DFT results

formula & case & method & remark & result \\
\hline
the reaction cyclo[CH2CHCHCHCHCH]* → C6H6* + H* on Ru(0001) & - & harmonic transition-state theory on optB88-vdW//rev-vdW-DF2 & the same calculation in rev-vdW-DF2 missed its lab check on barriers & log10 of the forward rate constant in s⁻¹ (200 °C) 8.7; log10 of the forward rate constant in s⁻¹ (300 °C) 9.5; log10 of the forward rate constant in s⁻¹ (400 °C) 10.1; log10 of the backward rate constant in s⁻¹ (300 °C, per site at unit coverages) 3.3 \\
the reaction MoO2Br2* → MoOBr2* + O* on Mo(110) precovered with 5.3 H per nm² & 1.12 nm² cell & harmonic transition-state theory on optB88-vdW//rev-vdW-DF2 & the same calculation in rev-vdW-DF2 missed its lab check on clean surfaces' barriers; it may split as it lands; the barrier may be too high, as the path starts above the reactants' lowest state; may be too fast, as any rise to the separated fragments isn't counted & log10 of the forward rate constant in s⁻¹ (200 °C) 6.5; log10 of the forward rate constant in s⁻¹ (300 °C) 7.7; log10 of the forward rate constant in s⁻¹ (400 °C) 8.4 \\